Simulation summary

RPBE-D3//r2SCAN+rVV10 gives EtOH adsorbed on amorphous SiO2 with 4.1 OH per nm² (coverage 0.69 per nm², intact) (remark: the same calculation in r2SCAN+rVV10 missed its lab check; one small patch, and a learned potential made the glass; the surface is metastable, as it has a lower form) an adsorption energy (negative if bound) of -0.92 eV. RPBE//rev-vdW-DF2 predicts that SiH$_3$I adsorbed on the Si-terminated NiSi$_2$(111) surface (remark: the same calculation in rev-vdW-DF2 missed its lab check) has an adsorption energy (negative if bound) of 0.17 eV and a formation energy (against SiH4(g), HI(g) and H2(g)) of -0.44 eV. ωB97M-V//r2SCAN+rVV10 predicts that CF/α-Al$_2$O$_3$(0001) (clean surface) (molecularly adsorbed at 0.73 per nm²) (remark: not checked against measurements; at best metastable, as a reacted form is lower in r2SCAN+rVV10) has an adsorption energy (negative if bound) of -1.40 eV. optB88-vdW//rev-vdW-DF2 predicts that IrO$_2$_ads on iridium (111) (remark: the same calculation in rev-vdW-DF2 missed its lab check) has an adsorption energy (negative if bound) of -4.10 eV and a formation energy (against Ir(s), H2O(g) and H2(g)) of 1.92 eV. r2SCAN+rVV10 gives ZrCp(NMe2)3 adsorbed on Si(111), with one H on each top Si atom (molecularly adsorbed at 0.87 per nm²) (remark: not checked against measurements) an adsorption energy (negative if bound) of -0.58 eV. rev-vdW-DF2 predicts that H$_2$ adsorbed on the Mo(110) surface precovered with 10.7 × 10^14 H atoms/cm² (A = 1.12 nm²) (remark: this method missed its lab check on clean surfaces; it may split as it lands) has an adsorption energy (negative if bound) of -0.17 eV and a change in adsorption energy from the clean surface (positive if weaker) of 0.23 eV. r2SCAN+rVV10 predicts that HF adsorbed on zinc-blende ZnS(110), with one H2S for each top Zn, a third of them split into SH and H (molecularly adsorbed at 0.82 per nm²) (remark: not checked against measurements; the surface is metastable, as it has a lower form) has an adsorption energy (negative if bound) of -0.56 eV. RPA@PBEsol//r2SCAN+rVV10 gives GaMe3 adsorbed on TiN(111), with a full layer of NH in the places of the next N (coverage 1.08 per nm², intact) (remark: not checked against measurements; an idealized termination) an adsorption energy (negative if bound) of -0.47 eV. r2SCAN+rVV10//rev-vdW-DF2 gives H$_2$ adsorbed on the Ru(0001) surface with 2.5 preadsorbed acetylacetonate ligands per nm² (1.59 nm² cell, acac: acetylacetonate) (remark: the same calculation in rev-vdW-DF2 missed its lab check on clean surfaces) an adsorption energy (negative if bound) of -0.57 eV. r2SCAN+rVV10 predicts that SiMe3Cl adsorbed on amorphous Si3N4 with 4.3 NH2 and 4.3 NH per nm² (coverage 0.86 per nm², intact) (remark: not checked against measurements; one small patch, and a learned potential made the glass; the surface is metastable, as it has a lower form) has an adsorption energy (negative if bound) of -0.53 eV. RPBE-D3//r2SCAN+rVV10 gives SiH2(NHtBu)2 adsorbed on bare monoclinic ZrO2(-111) (coverage 0.75 per nm², intact) (remark: not checked against measurements) an adsorption energy (negative if bound) of -1.95 eV. optB88-vdW//rev-vdW-DF2 gives N$_2$H$_4$ adsorbed on the Rh(111) surface precovered with 6.0 × 10^14 Cl atoms/cm² (A = 1.01 nm²) (remark: the same calculation in rev-vdW-DF2 missed its lab check on clean surfaces) an adsorption energy (negative if bound) of -1.83 eV and a change in adsorption energy from the clean surface (positive if weaker) of -0.31 eV. ωB97M-V//r2SCAN+rVV10 gives adsorbed NH$_2$ on clean In$_{0.5}$Ga$_{0.5}$As(110) (molecularly adsorbed at 0.69 per nm²) (remark: the same calculation in r2SCAN+rVV10 missed its lab check; the alloy is an ordered stand-in) an adsorption energy (negative if bound) of -1.86 eV. r2SCAN+rVV10 predicts that CH$_4$ adsorbed on aminated monoclinic HfO$_2$ (001) with surface densities of 3.8 bridging NH$_2$ and 3.8 bridging OH per nm² (molecularly adsorbed at 0.95 per nm²) (remark: not checked against measurements; the surface is metastable, as it has a lower form) has an adsorption energy (negative if bound) of -0.23 eV. RPBE//rev-vdW-DF2 gives SiH$_2$F$_2$ adsorbed on the Si-terminated CoSi$_2$(111) surface (remark: the same calculation in rev-vdW-DF2 missed its lab check) an adsorption energy (negative if bound) of 0.09 eV and a formation energy (against HF(g), SiH4(g) and H2(g)) of -2.13 eV. r2SCAN+rVV10 predicts that ZrCl$_4$ on a GaN(0001) slab with OH on three out of four top Ga atoms and H$_2$O on the others (molecularly adsorbed at 0.95 per nm²) (remark: not checked against measurements; partly dissociated, with a bond stretched by over 18%; the slab has an unscreened polarization field; the surface is metastable, as it has a lower form; at best metastable, as a reacted form is lower in r2SCAN+rVV10) has an adsorption energy (negative if bound) of -1.93 eV. HSE06-D3//r2SCAN+rVV10 predicts that Ge(100)-(2×1) with one Cl on each dimer atom and adsorbed XeF$_2$ (molecularly adsorbed at 0.78 per nm²) (remark: not checked against measurements; at best metastable, as a reacted form is lower in r2SCAN+rVV10) has an adsorption energy (negative if bound) of -0.42 eV. r2SCAN+rVV10 gives adsorbed TMA on the clean GaP (110) facet (molecularly adsorbed at 0.80 per nm²) (remark: this method missed its lab check; counts from the monomer, though the vapour can be largely dimers) an adsorption energy (negative if bound) of -1.42 eV. HSE06-D3//r2SCAN+rVV10 predicts that atomic Cl adsorbed on InP(100)-(2×2), ending in P dimers with one H each (0.72/nm² coverage) (remark: not checked against measurements; the program warned about an electronic state; a self-trapped state could be lower; the gap nearly closes, so it's sensitive to the cell and method) has an adsorption energy (negative if bound) of -2.06 eV and an adsorption energy (against half a free Cl2 molecule) of -0.75 eV. ωB97M-V//r2SCAN+rVV10 predicts that SiH$_3$Cl-adsorbed hydroxylated anatase TiO$_2$ (001) surface, 4.7 terminal OH groups/nm² (molecularly adsorbed at 0.78 per nm²) (remark: not checked against measurements; partly dissociated, with a bond stretched by over 18%; the real surface's reconstruction is left out) has an adsorption energy (negative if bound) of -0.71 eV. RPBE//rev-vdW-DF2 gives Ni/Si-terminated NiSi(111) with adsorbed Si$_2$Cl$_6$ (remark: the same calculation in rev-vdW-DF2 missed its lab check) an adsorption energy (negative if bound) of 0.39 eV and a formation energy (against HCl(g), SiH4(g) and H2(g)) of -3.62 eV. rev-vdW-DF2//r2SCAN+rVV10 predicts that PH$_3$ on clean amorphous InGaZnO$_4$ (molecularly adsorbed at 0.86 per nm²) (remark: not checked against measurements; one small patch, and a learned potential made the glass) has an adsorption energy (negative if bound) of -1.02 eV. vdW-DF2 gives ruthenocene (RuCp2) on the adsorbate-free Cu(100) surface (molecularly adsorbed at 0.99 per nm²) (remark: the same calculation in r2SCAN+rVV10 missed its lab check) an adsorption energy (negative if bound) of -0.48 eV. RPBE-D3//r2SCAN+rVV10 gives SiCl$_4$ on wurtzite ZnO(0001) hydroxylated with 5.6 bridging OH per square nanometre (molecularly adsorbed at 0.92 per nm²) (remark: not checked against measurements; the slab has an unscreened polarization field; at best metastable, as a reacted form is lower in r2SCAN+rVV10; a bond of the surface opens) an adsorption energy (negative if bound) of -1.57 eV. ωB97M-V//r2SCAN+rVV10 gives O$_2$ on C(100)-(2×1):H with one H per dimer carbon (molecularly adsorbed at 0.99 per nm²) (remark: not checked against measurements) an adsorption energy (negative if bound) of -0.11 eV. optB88-vdW//rev-vdW-DF2 gives Hf/N-terminated HfN(100) with adsorbed CH$_3$ (remark: the same calculation in rev-vdW-DF2 missed its lab check; the program warned about an electronic state) an adsorption energy (negative if bound) of -2.55 eV and a formation energy (against CH4(g) and H2(g)) of -0.14 eV. ωB97M-V//r2SCAN+rVV10 gives adsorbed atomic oxygen on the pristine α-MoO$_3$(010) surface (0.77/nm² coverage) (remark: not checked against measurements) an adsorption energy (negative if bound) of -1.77 eV and an adsorption energy (against half a free O2 molecule) of 0.90 eV. HSE06-D3//r2SCAN+rVV10 gives HfCl4 adsorbed on hydroxylated rutile SnO2(110), with 4.7 terminal OH and 4.7 bridging OH per nm² (coverage 0.78 per nm², intact) (remark: not checked against measurements; depends on the slab's thickness) an adsorption energy (negative if bound) of -2.13 eV. rev-vdW-DF2 gives atomic F adsorbed on bare Ni(111) (coverage 1.20 per nm²) (remark: the same calculation in r2SCAN+rVV10 missed its lab check) an adsorption energy (negative if bound) of -4.12 eV and an adsorption energy (against half a free F2 molecule) of -2.94 eV.